formula	symmetry	method	remark	net magnetization [μ_B/atom]
monoclinic Ga2S3 (digallium trisulfide)	#15	r2SCAN+rVV10	-	0.0
Ba2AcN2Cl	Cm	r2SCAN+rVV10	-	0.0
Na7Zn3Cl13	P63	r2SCAN	-	0.0
tetragonal SrRuPdAs2	#119	PBEsol	-	0.0
KAlAsH	P3m1	r2SCAN	-	0.0
tetragonal Ag2HgI4 (silver tetraiodomercurate(II))	#82	PBE	-	0.0
Pd2TiTe2	P-4m2	PBEsol	-	0.0
monoclinic Nb9O21(PO4)	#5	r2SCAN	-	0.0
cubic CaPdTe	#216	r2SCAN+rVV10	-	0.0
tetragonal Sr2CuCoO5	#107	r2SCAN	the magnetic order is undecided	0.2
cubic RaAg2	#227	r2SCAN	-	0.0
rhombohedral Cu2PtBr6	#148	r2SCAN+rVV10	-	0.0